First-principles data

We ran r2SCAN on the Ag2ZnTiTe4 (101) surface [I-42m, tetragonal] and found that its γ_surf is 0.17 J/m^2.

When DyCu2Si2 [I4/mmm, tetragonal] is calculated with isotropic Eliashberg theory in r2SCAN, the Tc (iso. Eliashberg, r2SCAN) is 0.0 K.

We ran r2SCAN+rVV10 on InSbS [Pbam, orthorhombic] and found that its shear modulus of elasticity is 13 GPa and its Young's modulus is 32 GPa.

We ran r2SCAN on MnB4 [P4_2/nmc, tetragonal] and found that its net magnetization is 0.20 μ_B/atom.

When V2S5 [Fdd2] is calculated with r2SCAN, the net magnetization is 0.00 μ_B/atom.

When CuCoVO4(OH) [P2_12_12_1, orthorhombic] is calculated with r2SCAN, the E_form is -1.59 eV per atom.

We ran r2SCAN+U on Ce3Be3Cr2O12 [Ia-3d, cubic] and found that its incompressibility is 193 GPa.

When Ta(BO3)(TeO3) [P31c, trigonal] is calculated with r2SCAN+rVV10, the computed smallest valence-to-conduction band separation at the same k-point is 4.05 eV.